Computed values

* RbF₅ in I4₁/amd: optB88-vdW hole mass (harmonic mean over directions) 0.500 m_e
* YGe₃ in I4/mmm: HSE06 calculated band gap 0.00 eV
* Ir₂CuZn₅ in I4/mmm: WC density of states within about 0.2 eV of the Fermi level 0.385 states/eV per atom
* V₆AlSn in R3̄: r2SCAN volume 14.4 Å³ per atom
* Cu2NF in I41/amd: SevenNet-l3i5 (machine-learned potential) (remark: without LO-TO splitting) highest zone-center phonon 403 cm⁻¹
* NbMoInC in P-3m1: r2SCAN+SOC volume 15.2 Å³ per atom
* CrFe₂Rh in I4̄m2: optB86b-vdW (remark: doubtful) magnetic moment 0.67 μB per atom
* AgTi₇ in Fm3̄m: r2SCAN volume 17.3 Å³ per atom